Calculated properties

crystal, space group, system, functional, d_max from Al to its first coordination shell [angstrom], lattice strain Δd/d_0 of the (001) planes [%]
Ga2AlAs3, Imm2, +1.5% biaxial strain in the (001) plane, DFT (r2SCAN), 2.470, -1.349